DFT-r2SCAN predicts that half-Heusler TiCoSb (at 2 GPa) has a lowest optical phonon frequency at Γ (imaginary shown as negative) of 242.1 cm⁻¹.
DFT-PBE predicts that HgZnSSe in R3m has a lowest optical phonon frequency at Γ (imaginary shown as negative) of 34.48 cm⁻¹.
PET-OMAD-S (machine-learned potential) gives ZrN in P6$_{3}$/mmc (+3% biaxial strain in the (0001) plane) a lowest optical phonon frequency at Γ (imaginary shown as negative) of 159.1 cm⁻¹.
DFT-PBE gives Ge in P4$_{3}$2$_{1}$2 a lowest optical phonon frequency at Γ (imaginary shown as negative) of 49.44 cm⁻¹.
PET-OMat-S (machine-learned potential) gives In$_{3}$GaN$_{4}$ in R3m a lowest optical phonon frequency at Γ (imaginary shown as negative) of 62.75 cm⁻¹.
PET-OMat-S (machine-learned potential) predicts that Rb$_{5}$AgSe$_{3}$ in P$\bar{6}$2m has a lowest optical phonon frequency at Γ (imaginary shown as negative) of 22.35 cm⁻¹.
rVV10 gives WMoSTe3 in P3m1 (-2% uniaxial strain along [1-100]) a lowest optical phonon frequency at Γ (imaginary shown as negative) of 22.00 cm⁻¹.
PET-OMAD-S+D3(BJ) (machine-learned potential) gives MoSTe in R3m (at 2 GPa) a lowest optical phonon frequency at Γ (imaginary shown as negative) of 166.5 cm⁻¹.
DFT (LDA) predicts that Mg$_{4}$SeTe$_{3}$ in P3m1 (-1% biaxial strain in the (0001) plane) has a lowest optical phonon frequency at Γ (imaginary shown as negative) of 28.35 cm⁻¹ and a mean electronic dielectric constant ε$_{∞}$ of 5.484.
DFT-PBEsol predicts that GeSi$_{3}$O$_{8}$ in Cmmm (+1.6% biaxial strain in the (001) plane) has a lowest optical phonon frequency at Γ (imaginary shown as negative) of 206.9 cm⁻¹, a mean electronic dielectric constant ε$_{∞}$ of 3.695 and a n$_{avg}$ (long-wavelength limit, mean over directions) of 1.922.
DFT-PBEsol gives NaLiTa$_{2}$O$_{6}$ in P4/mmm a lowest optical phonon frequency at Γ (imaginary shown as negative) of -202.9 cm⁻¹ and a mean electronic dielectric constant ε$_{∞}$ of 5.281.
DFT-PBE gives rock-salt MgSe in Fm-3m (+0.75% uniaxial strain along [110]) a lowest optical phonon frequency at Γ (imaginary shown as negative) of 166.5 cm⁻¹, a mean electronic dielectric constant ε$_{∞}$ of 6.624 and a n$_{avg}$ (long-wavelength limit, mean over directions) of 2.574. Experimentally, unstrained MgSe (halite type, Fm-3m) has a refractive index of 2.48 (at 589 nm). Experimentally, unstrained MgSe (rock-salt, Fm-3m) has an electronic permittivity of 5.95.